Computed values

La₂O₃ glass, reaction La-O + HCl → La-Cl + H-O of one molecule with one La-O bond, at a typical 2.41 Å La–O bond (attacked La with CN = 6 to O, leaving O bound to 4 La, angles 95°, 98° and 110° to the bond), final state by r²SCAN+rVV10 (remark: a learned potential made the glass; other bonds change too; the molecule falls apart with no barrier; the attacked bond doesn't fully break) => distance from the attacked La to the leaving O 2.91 Å, distance from the attacked La to the molecule's Cl 2.97 Å, distance from the molecule's Cl to the transferred H 3.61 Å, distance from the leaving O to the transferred H 0.99 Å